First-principles data

fluorinated monoclinic HfO2(-111), with 18.3 F per nm², after adding 3.1 HF per nm², one impact of a neutral 25 eV Ar atom, incident along the normal, aimed at a point 0.1 Å from the highest Hf atom, on a line that passes 0.82 Å from F 1.7 Å above the top and 0.10 Å from Hf at the top, slab at 0 K, depths below the host's highest atom, negative above it / r2SCAN molecular dynamics (remark: the total energy wasn't well conserved; one trajectory, not a mean) / E_kin,slab(t = 1.2 fs): 0.00 eV / E_kin,slab(t = 7.1 fs): 0.00 eV / E_kin,slab(t = 13 fs): 0.06 eV / E_kin,slab(t = 20.4 fs): 3.37 eV / E_kin,slab(t = 29.5 fs): 13.13 eV / E_kin,slab(t = 39.8 fs): 11.39 eV
α-quartz SiO2(0001), geminal silanol density 9.7 nm⁻², loaded with 2.8 nm⁻² HF, one impact of a neutral 25 eV Ar atom, incident along the normal, on a line that passes 1.49 Å from H 2.4 Å above the top and 1.65 Å from O 1.6 Å above the top, slab at 0 K, depths below the host's highest atom, negative above it / r2SCAN molecular dynamics (remark: the total energy wasn't well conserved; one trajectory, not a mean) / E_kin,slab(t = 38.4 fs): 5.87 eV / E_kin,slab(t = 39.9 fs): 7.08 eV / E_kin,slab(t = 81.2 fs): 9.63 eV / E_kin,slab(t = 158.7 fs): 10.20 eV / E_kin,slab(t = 250.9 fs): 9.11 eV / E_kin,slab(t = 304.8 fs): 7.54 eV
bare W(110), one impact of a neutral 50 eV Ar atom, incident at 75° from the normal, on a line that passes 1.83 Å from W at the top and 1.43 Å from W at the top, slab at 0 K, depths below the host's highest atom, negative above it / r2SCAN molecular dynamics (remark: one trajectory, not a mean) / E_kin,slab(t = 153.4 fs): 0.18 eV / E_kin,slab(t = 199.2 fs): 0.30 eV
Cl-modified Si(100) (10.2 Cl nm⁻² added to the bare p(2×2) buckled-dimer reconstruction), one impact of a neutral 15 eV Ar atom, incident along the normal, aimed at a point 0.1 Å from the middle of the widest gap between the top atoms, on a line that passes 0.29 Å from Cl 1.1 Å below the top and 0.60 Å from Si 3.0 Å below the top, slab at 0 K, depths below the host's highest atom, negative above it / r2SCAN molecular dynamics (remark: one trajectory, not a mean) / E_kin,slab(t = 89.6 fs): 5.73 eV / E_kin,slab(t = 128.6 fs): 4.27 eV / E_kin,slab(t = 206.6 fs): 5.41 eV / E_kin,slab(t = 284.6 fs): 4.73 eV / E_kin,slab(t = 323.6 fs): 4.51 eV / E_kin,slab(t = 407.6 fs): 4.64 eV
bare MgO(100), one impact of a neutral 25 eV Ar atom, incident along the normal, aimed at a point 0.1 Å from the highest atom, which is O, on a line that passes 0.09 Å from O at the top and 0.10 Å from Mg 2.1 Å below the top, slab at 0 K, depths below the host's highest atom, negative above it / r2SCAN molecular dynamics (remark: the total energy wasn't well conserved; one trajectory, not a mean) / E_kin,slab(t = 188.4 fs): 8.08 eV